Fe5ZnB2 (space group I4/mcm), (112) surface / r²SCAN / surface energy σ: 2.3 J m⁻²
La3InTe2 (space group Immm, No. 71), (010) surface plane / r2SCAN+rVV10 / surface energy σ: 0.7 J m⁻²
L21 Pd2ZrAl, (211) surface plane / r²SCAN / surface energy σ: 1.8 J m⁻²
KCu2H3P2O8F2 (space group C2/m, No. 12), (11-2) surface plane / r²SCAN (remark: may be polar) / surface energy σ: 0.5 J m⁻²
Ba2Zr2TiO8 (space group Cm, No. 8), (010) surface plane / r²SCAN / surface energy σ: 1.0 J m⁻²
TaNbSn (space group P4/nmm, No. 129), (001) surface plane / r²SCAN / surface energy σ: 0.8 J m⁻²
ErScNi (space group Pm, No. 6), (010) surface plane, spin polarisation off / r2SCAN+rVV10 / surface energy σ: 1.5 J m⁻²
Ca3MgZrO6 (space group R-3c, No. 167), (01-12) surface plane / r²SCAN / surface energy σ: 1.1 J m⁻²
NaSr2Co8Al6Ge2 (space group P4/mmm), (001) surface / r²SCAN / surface energy σ: 0.2 J m⁻²
Nb6Tc7Al (space group R-3, No. 148), (10-11) surface plane / r²SCAN / surface energy σ: 3.0 J m⁻²
MnAs2 (space group Pnnm, No. 58), (101) surface plane / r²SCAN / surface energy σ: 0.7 J m⁻²
Si3O6S (space group P1), (010) surface / r²SCAN (remark: may be polar) / surface energy σ: 1.5 J m⁻²
BaHfZrOs3PtAl2 (space group Pmmn), (001) surface / r²SCAN / surface energy σ: 0.2 J m⁻²
IrCu2Zn5 (space group P4/mmm), (110) surface / r²SCAN / surface energy σ: 1.4 J m⁻²
BaScGa (space group P-62m, No. 189), (0001) surface plane / GGA-PBEsol / surface energy σ: 0.6 J m⁻²
V2Tc2Si (space group I4/mmm), (103) surface / r²SCAN / surface energy σ: 3.0 J m⁻²
Hf2ZrTi2Os5Ir5Al5 (space group I-4m2, No. 119), (100) surface plane / r²SCAN / surface energy σ: 2.7 J m⁻²
NiAs-type manganese monotelluride, (10-11) surface plane / r²SCAN / surface energy σ: 0.5 J m⁻²
Nb4C3 (space group C2/c, No. 15), (24-1) surface plane / r2SCAN+rVV10 / surface energy σ: 2.4 J m⁻²
CsPb (space group I4_1/acd, No. 142), (301) surface plane / r2SCAN+rVV10 (remark: perhaps lowered by a distortion) / surface energy σ: 0.3 J m⁻²
MgZnAlO2(BO3) (space group Pbam), (201) surface / GGA-PBEsol / surface energy σ: 1.1 J m⁻²
Pt2ZnAl (space group P4/mmm, No. 123), (102) surface plane / r2SCAN+rVV10 / surface energy σ: 1.6 J m⁻²
BaCuGa (space group C2/m), (20-1) surface / r²SCAN / surface energy σ: 0.6 J m⁻²
NaLiMgSiTe4 (space group Pc, No. 7), (110) surface plane / r2SCAN+rVV10 / surface energy σ: 0.3 J m⁻²
Ca5Al6V4O24 (space group I4_122, No. 98), (001) surface plane / r²SCAN (remark: may be polar) / surface energy σ: 1.1 J m⁻²
Cu3Ta7O19 (space group P6_3/m, No. 176), (10-10) surface plane / r²SCAN / surface energy σ: 1.2 J m⁻²
Pd3Ag2Au4 (space group P31m, No. 157), (0001) surface plane / r²SCAN / surface energy σ: 0.9 J m⁻²
NaAl2SnP3 (space group R3m, No. 160), (11-20) surface plane / r2SCAN+rVV10 / surface energy σ: 1.0 J m⁻²
lutetium oxide fluoride (space group P4/nmm, No. 129), (101) surface plane / r²SCAN / surface energy σ: 0.9 J m⁻²
Pt4CuAg3 (space group P2/m, No. 10), (111) surface plane / r2SCAN+rVV10 / surface energy σ: 1.7 J m⁻²
Zr3NbO (space group Pm-3m, No. 221), (100) surface plane / r²SCAN / surface energy σ: 1.7 J m⁻²
TiTaVCo3Ge2Bi (space group Cm, No. 8), (301) surface plane, spin polarisation off / r²SCAN (remark: may be polar) / surface energy σ: 2.0 J m⁻²